First-principles data

Q: What does MACE-MPA-0 (machine-learned potential) give for Hf3NbCu4 (P4/mmm)?
A: The bulk modulus B_0 is 126 GPa.

Q: What does HSE06+D3 give for W3S2Se4 (P3m1) (+1% uniaxial strain along [11-20])?
A: The average electron effective mass is 0.36 m0.

Q: What does vdW-DF3-opt1 give for CdCN2 (R-3m) (-2.4% biaxial strain in the (0001) plane, other dimensions held)?
A: The theoretical lowest direct band-gap energy E_dir is 2.424 eV.

Q: What does HSE06 hybrid DFT give for trigonal RaMgPH (P3m1, No. 156)?
A: The theoretical lowest direct band-gap energy E_dir is 3.045 eV and the m_h* (harmonic average over directions) is 0.763 m0.

Q: What does HSE06 hybrid DFT give for Ag5Au3 (P2/m) (remark: without LO-TO splitting)?
A: The ω_max(Γ) is 152 cm-1.

Q: What does DFT (PBEsol) give for Mn2Fe3Pt2Pd (Pmm2) (remark: not the ground state)?
A: The maximum atom-resolved spin moment is 3.498 μB.

Q: What does SevenNet-l3i5 (machine-learned potential) give for monoclinic Ca2Sn4BiSb3 (Pm, No. 6) (pressurized to 8 GPa)?
A: The volume is 25.0 Å³ per atom.

Q: What does mBEEF give for trigonal Sn3Si3C4Ge2 (P3m1, No. 156) (remark: doubtful: it includes the strain energy of another functional's geometry)?
A: The ΔE_f is 0.51 eV/atom.

Q: What does PET-OMat-S+D3(BJ) (machine-learned potential) give for hexagonal molybdenum disilicide (+0.8% isotropic strain within the (10-10) plane)?
A: The strain energy is 2.645 meV per atom and the mean in-plane normal stress in the tension-positive convention is 3.908 GPa.

Q: What does MACE-MPA-0 (machine-learned potential) give for orthorhombic Cu2Ir (Cmcm, No. 63)?
A: The volume is 12.9 Å³ per atom.

Q: What does DFT (PBEsol) give for orthorhombic Ba2LaTaO6 (Pmm2, No. 25)?
A: The ΔE_f is -3.07 eV/atom.

Q: What does r2SCAN meta-GGA give for TaCo8 (I4/mmm) (spins ferromagnetic)?
A: The theoretical band-gap energy is 0.00 eV.